Relaxed structures from a DFT study of Ga on Al's site next to O on N's site in AlN (P63mc)

They can include metastable forms, forms that only their symmetry keeps from distorting, and reference structures, such as a clean host or a free molecule. Many lattices were held, and may come from another functional. Learned potentials proposed many of the starting structures, and made any amorphous part.

A supercell with the defect (35 Al, 1 Ga, 35 N and 1 O atoms, charge -1), relaxed in r2SCAN:
72
Lattice="-7.7678 -2.6908 -4.9789 7.7678 2.6908 -4.9789 4.6607 -8.0725 4.9789" pbc="T T T"
N -1.562 -0.946 -8.135
N 1.547 -0.892 -8.048
Al -0.014 -1.778 -7.435
N -1.561 -4.5 -5.56
N 4.64 -4.468 -5.585
N -3.086 -1.774 -5.579
N 3.115 -1.793 -5.569
N 4.672 0.895 -5.589
N 1.553 -4.459 -5.513
N 0.011 -1.848 -5.534
Al 1.556 -6.278 -5.019
Al 4.688 -6.265 -5.033
Al -3.098 -3.576 -4.98
Al 3.102 -3.579 -4.961
Al 1.555 -0.903 -4.986
Al 4.658 -0.889 -4.976
Al -1.543 -0.83 -4.996
Al 6.228 1.778 -5.03
Al -0.008 -3.605 -4.943
N 4.71 -6.239 -3.161
N -4.673 -6.277 -3.071
N -1.56 -6.276 -3.075
N 1.588 -6.303 -3.077
N 7.769 -6.268 -3.076
N -3.108 -3.583 -3.081
N -0.005 -3.611 -3.055
N 3.101 -3.587 -3.065
N 6.191 -3.577 -3.067
N -1.538 -0.898 -3.081
N 1.561 -0.905 -3.083
N 4.654 -0.9 -3.074
N 7.754 -0.875 -3.063
Al 3.188 -7.216 -2.668
Al -3.115 -7.176 -2.496
Al 0.01 -7.174 -2.473
Al 6.213 -7.169 -2.471
Al -4.662 -4.481 -2.489
Al -1.56 -4.488 -2.473
Al 1.556 -4.51 -2.461
Al 4.651 -4.485 -2.502
Al -3.106 -1.783 -2.503
Al 0.009 -1.805 -2.497
Al 3.106 -1.798 -2.476
Al 6.214 -1.79 -2.48
Al 4.668 0.896 -2.498
Al 7.719 -4.484 -2.431
Al 9.293 -1.752 -2.427
O 3.79 -7.544 -1.039
N -1.533 -9.88 -0.605
N -0.085 -7.185 -0.599
N 6.291 -7.171 -0.567
N -1.565 -4.477 -0.575
N 4.643 -4.515 -0.598
N 10.894 -4.49 -0.594
N 1.535 -4.446 -0.582
N 0.015 -1.799 -0.604
N 3.118 -1.795 -0.576
N 7.74 -4.499 -0.536
Al 0.011 -8.947 -0.001
Al -1.57 -6.272 0.008
Al 4.665 -6.317 -0.025
Al 7.798 -6.281 0.024
Al -0.001 -3.588 0.014
Al 3.088 -3.61 0.007
Al 6.193 -3.603 0.016
Al 1.556 -0.9 0.004
Ga 1.657 -6.38 0.135
N 4.667 -6.288 1.888
N 7.781 -6.282 1.913
N 1.461 -6.224 2.16
Al 3.064 -7.153 2.443
Al 6.226 -7.184 2.481

A supercell with the defect (35 Al, 1 Ga, 35 N and 1 O atoms, charge -1), relaxed in HSE06:
72
Lattice="-7.7678 -2.6908 -4.9789 7.7678 2.6908 -4.9789 4.6607 -8.0725 4.9789" pbc="T T T"
N -1.562 -0.945 -8.135
N 1.547 -0.892 -8.047
Al -0.015 -1.776 -7.434
N -1.562 -4.5 -5.559
N 4.638 -4.468 -5.585
N -3.085 -1.774 -5.578
N 3.115 -1.794 -5.568
N 4.672 0.895 -5.589
N 1.553 -4.461 -5.514
N 0.012 -1.852 -5.532
Al 1.556 -6.278 -5.018
Al 4.689 -6.265 -5.033
Al -3.099 -3.576 -4.98
Al 3.101 -3.579 -4.961
Al 1.554 -0.903 -4.987
Al 4.657 -0.889 -4.976
Al -1.541 -0.831 -4.996
Al 6.229 1.777 -5.03
Al -0.008 -3.607 -4.943
N 4.709 -6.239 -3.161
N -4.673 -6.276 -3.071
N -1.56 -6.276 -3.074
N 1.588 -6.303 -3.076
N 7.768 -6.268 -3.076
N -3.108 -3.582 -3.081
N -0.005 -3.611 -3.054
N 3.1 -3.586 -3.065
N 6.191 -3.577 -3.067
N -1.538 -0.898 -3.081
N 1.561 -0.905 -3.082
N 4.653 -0.9 -3.073
N 7.754 -0.875 -3.063
Al 3.188 -7.216 -2.665
Al -3.116 -7.177 -2.497
Al 0.009 -7.174 -2.472
Al 6.211 -7.169 -2.469
Al -4.663 -4.481 -2.489
Al -1.561 -4.488 -2.473
Al 1.556 -4.509 -2.46
Al 4.651 -4.484 -2.502
Al -3.106 -1.783 -2.504
Al 0.009 -1.805 -2.498
Al 3.105 -1.798 -2.476
Al 6.214 -1.789 -2.481
Al 4.668 0.896 -2.497
Al 7.721 -4.484 -2.432
Al 9.292 -1.753 -2.428
O 3.802 -7.551 -1.04
N -1.532 -9.88 -0.604
N -0.084 -7.183 -0.598
N 6.294 -7.17 -0.566
N -1.565 -4.476 -0.575
N 4.643 -4.516 -0.598
N 10.894 -4.49 -0.593
N 1.534 -4.447 -0.581
N 0.016 -1.798 -0.604
N 3.117 -1.795 -0.576
N 7.741 -4.498 -0.537
Al 0.011 -8.946 -0.001
Al -1.572 -6.272 0.008
Al 4.667 -6.318 -0.025
Al 7.8 -6.28 0.024
Al -0.001 -3.586 0.014
Al 3.087 -3.61 0.007
Al 6.193 -3.603 0.015
Al 1.556 -0.9 0.005
Ga 1.649 -6.374 0.129
N 4.666 -6.288 1.889
N 7.782 -6.281 1.914
N 1.463 -6.225 2.15
Al 3.065 -7.154 2.446
Al 6.225 -7.183 2.481

A supercell with the defect (35 Al, 1 Ga, 35 N and 1 O atoms, charge -1), relaxed in PBEsol:
72
Lattice="-7.7678 -2.6908 -4.9789 7.7678 2.6908 -4.9789 4.6607 -8.0725 4.9789" pbc="T T T"
N -1.565 -0.947 -8.137
N 1.546 -0.891 -8.045
Al -0.017 -1.773 -7.431
N -1.562 -4.501 -5.559
N 4.642 -4.465 -5.585
N -3.086 -1.776 -5.576
N 3.114 -1.792 -5.568
N 4.67 0.895 -5.591
N 1.555 -4.46 -5.517
N 0.008 -1.851 -5.529
Al 1.556 -6.278 -5.023
Al 4.69 -6.263 -5.036
Al -3.099 -3.577 -4.98
Al 3.103 -3.577 -4.961
Al 1.552 -0.902 -4.987
Al 4.656 -0.888 -4.975
Al -1.544 -0.833 -4.994
Al 6.229 1.775 -5.033
Al -0.008 -3.609 -4.943
N 4.708 -6.236 -3.162
N -4.672 -6.276 -3.071
N -1.559 -6.276 -3.073
N 1.585 -6.301 -3.083
N 7.765 -6.27 -3.076
N -3.108 -3.583 -3.08
N -0.005 -3.613 -3.053
N 3.099 -3.586 -3.063
N 6.192 -3.576 -3.067
N -1.539 -0.898 -3.079
N 1.56 -0.904 -3.082
N 4.652 -0.9 -3.072
N 7.754 -0.872 -3.063
Al 3.181 -7.213 -2.675
Al -3.115 -7.175 -2.497
Al 0.011 -7.173 -2.473
Al 6.205 -7.169 -2.466
Al -4.663 -4.48 -2.488
Al -1.562 -4.488 -2.471
Al 1.556 -4.511 -2.461
Al 4.65 -4.484 -2.501
Al -3.109 -1.784 -2.505
Al 0.009 -1.807 -2.499
Al 3.104 -1.798 -2.475
Al 6.215 -1.789 -2.481
Al 4.668 0.895 -2.496
Al 7.72 -4.486 -2.435
Al 9.294 -1.751 -2.432
O 3.799 -7.555 -1.046
N -1.531 -9.88 -0.604
N -0.071 -7.179 -0.595
N 6.288 -7.167 -0.562
N -1.565 -4.476 -0.573
N 1.536 -4.457 -0.579
N 4.643 -4.514 -0.597
N 10.896 -4.49 -0.593
N 0.018 -1.8 -0.605
N 3.116 -1.796 -0.574
N 7.741 -4.498 -0.539
Al 0.012 -8.947 0
Al -1.567 -6.271 0.009
Al 4.659 -6.316 -0.022
Al 7.8 -6.28 0.025
Al 0 -3.589 0.015
Al 3.088 -3.611 0.007
Al 6.193 -3.604 0.015
Al 1.555 -0.9 0.007
Ga 1.667 -6.379 0.124
N 4.665 -6.287 1.892
N 7.782 -6.28 1.916
N 1.466 -6.227 2.146
Al 3.067 -7.154 2.448
Al 6.226 -7.183 2.48

A supercell with the defect (35 Al, 1 Ga, 35 N and 1 O atoms, charge -1), relaxed in RPBE:
72
Lattice="-7.7678 -2.6908 -4.9789 7.7678 2.6908 -4.9789 4.6607 -8.0725 4.9789" pbc="T T T"
N -1.565 -0.949 -8.14
N 1.545 -0.891 -8.044
Al -0.018 -1.773 -7.431
N -1.562 -4.501 -5.559
N 4.641 -4.465 -5.586
N -3.086 -1.775 -5.575
N 3.114 -1.792 -5.568
N 4.67 0.894 -5.591
N 1.554 -4.456 -5.513
N 0.006 -1.849 -5.528
Al 1.555 -6.277 -5.028
Al 4.692 -6.263 -5.038
Al -3.098 -3.577 -4.98
Al 3.103 -3.576 -4.96
Al 1.552 -0.902 -4.987
Al 4.656 -0.888 -4.975
Al -1.548 -0.828 -4.99
Al 6.23 1.773 -5.035
Al -0.01 -3.607 -4.942
N 4.711 -6.234 -3.166
N -4.673 -6.275 -3.071
N -1.56 -6.276 -3.074
N 1.584 -6.301 -3.084
N 7.765 -6.27 -3.076
N -3.108 -3.583 -3.08
N -0.005 -3.613 -3.052
N 3.1 -3.586 -3.063
N 6.193 -3.576 -3.067
N -1.538 -0.899 -3.076
N 1.561 -0.905 -3.082
N 4.653 -0.901 -3.072
N 7.754 -0.872 -3.063
Al 3.182 -7.212 -2.687
Al -3.115 -7.174 -2.497
Al 0.01 -7.173 -2.476
Al 6.206 -7.168 -2.466
Al -4.663 -4.48 -2.489
Al -1.562 -4.488 -2.471
Al 1.556 -4.511 -2.463
Al 4.651 -4.483 -2.501
Al -3.109 -1.784 -2.505
Al 0.011 -1.808 -2.499
Al 3.104 -1.798 -2.474
Al 6.215 -1.789 -2.481
Al 4.668 0.895 -2.496
Al 7.718 -4.487 -2.433
Al 9.294 -1.749 -2.429
O 3.789 -7.545 -1.05
N -1.53 -9.882 -0.605
N -0.078 -7.184 -0.6
N 6.288 -7.168 -0.561
N -1.564 -4.476 -0.573
N 1.538 -4.455 -0.582
N 4.642 -4.515 -0.597
N 10.898 -4.491 -0.59
N 0.019 -1.802 -0.605
N 3.118 -1.795 -0.574
N 7.738 -4.499 -0.536
Al 0.011 -8.948 -0.001
Al -1.568 -6.271 0.008
Al 4.66 -6.314 -0.02
Al 7.8 -6.281 0.025
Al 0.002 -3.59 0.014
Al 3.088 -3.61 0.006
Al 6.192 -3.603 0.015
Al 1.556 -0.901 0.007
Ga 1.678 -6.391 0.126
N 4.666 -6.287 1.893
N 7.782 -6.281 1.915
N 1.466 -6.226 2.164
Al 3.067 -7.155 2.45
Al 6.227 -7.184 2.48
